Compound, Space group, Case, Theory, Remark, Result
CH3F on bare C54-phase TiSi2(001), -, "coverage 0.64 × 10¹⁴ cm⁻², molecular state", r2SCAN+rVV10, "the thin slab distorts; the surface is metastable, as it has a lower form", shortest bond from adsorbate F to surface Ti 2.19 Å; largest change in C-F bond length on adsorption 0.042 Å; largest change in C-H bond length on adsorption -0.004 Å
gaseous InMe(OtBu), -, name: (tert-butoxo)(methyl)indium, ωB97M-V//ωB97X-D3(BJ), -, change in the cation's energy on relaxing from the neutral's geometry -1.05 eV; change in the anion's energy on relaxing from the neutral's geometry -0.35 eV
a 5-layer stack of BN in Ab Bc Cb Ba Ab stacking, -, "sites lettered from the bottom, anions in capitals", rev-vdW-DF2, not checked against measurements, valence band maximum relative to the vacuum above -5.757 eV; conduction band minimum relative to the vacuum above -1.748 eV
W, Im-3m, interstitial B diffusion, PBEsol on rescaled r2SCAN geometries, the same calculation in r2SCAN missed its lab check on diffusivities, migration barrier for diffusion in three dimensions (without zero-point energy) 1.64 eV; migration barrier for diffusion in three dimensions (with zero-point energy from r2SCAN) 1.60 eV
corundum-type Ga2O3, -, B in an interstitial position, DD-RSH-CAM + a hydrogenic model with r2SCAN's band mass, a lower state may be missing; the host's gap may be too wide; this method missed its lab check, transition level above valence band (+1/0) 5.89 eV; transition level below conduction band (+1/0) 0.02 eV
adsorbed CHNH on Sc–Si-terminated ScSi(010) (lattice constants ordered c < a < b), -, -, rev-vdW-DF2, -, shortest bond from adsorbate C to surface Si 1.85 Å; shortest bond from adsorbate C to surface Sc 2.59 Å; shortest bond from adsorbate N to surface Sc 2.22 Å; C-H bond length within the adsorbate 1.11 Å; C-N bond length within the adsorbate 1.44 Å; N-H bond length within the adsorbate 1.02 Å
1T-HfS2, -, Cl replacing S, HSE06 hybrid DFT, a less sure level; may be too deep; this method missed its lab check, transition level above valence band (+1/0) 1.71 eV; transition level below conduction band (+1/0) 0.12 eV
polar orthorhombic (Pca21) HfO2 with Sc on 6.25% of the cation sites and F on 3.12% of the anion sites, -, "stress-free, one quasi-random Hf30Sc2O62F2 cell", r2SCAN+rVV10, -, volume per cation site 33.12 Å³; mean polar displacement of the anions from their fluorite sites 0.284 Å
LuSi, Cmcm, "Si lattice sites left vacant at random, mean over directions with stationary atoms, defect-to-lattice-site ratio 6.2:100, or 12% of the silicon positions", r2SCAN + Kubo-Greenwood on PBEsol geometries, not checked against measurements, residual resistivity 125 μΩ cm; residual resistivity per defect concentration 20 μΩ cm per % of sites
Pd2B, Pnnm, -, RPBE//rev-vdW-DF2, not checked against measurements; counts from a falsely ferromagnetic state of an element, energy of formation -0.3 eV per atom
ZnEt2 adsorbed on bare monoclinic ZrO2(-111), -, "coverage 0.75 per nm², intact", r2SCAN+rVV10, not checked against measurements, adsorption energy (negative if bound) -1.59 eV
"Nb/GaS monolayer with one upper-face S monovacancy (one Nb atom, no substrate)", -, at the site where it settles coming from above, r2SCAN+rVV10, the atom pulls one of the sheet's from its place, Bader charge of Nb 0.93 e; Hirshfeld moment of Nb 0.92 μB; net spin moment 1 μB; shortest Nb-Ga distance 2.53 Å; shortest Nb-S distance 2.57 Å